First-principles data

compound	space group	system	method	remark	surface energy γ [J/m²]
orthorhombic Nb4Mo3Ru	Pmmm	(001) facet	DFT-r2SCAN	-	2.6
MgAl2SiN4	Pmn21	(210) surface	DFT-r2SCAN	-	2.3
tetragonal Dy2MgSi2	P4/mbm	(100) facet	DFT-r2SCAN	-	1.5
orthorhombic Ba3MgTl	Pmc21	(112) facet	r2SCAN+rVV10	-	0.5
CaAl2Ge2	I4/mmm	(105) surface	DFT-r2SCAN	-	0.5
spinel HgAl2Se4	-	(110) facet	DFT-r2SCAN	may be polar	0.4
hexagonal Ti3Nb2Ga3	P63/mcm	(21-30) facet	DFT-r2SCAN	-	2.2
triclinic LuY7Cr8Te8O48	P-1	(01-1) facet	r2SCAN+U	may be polar	1.4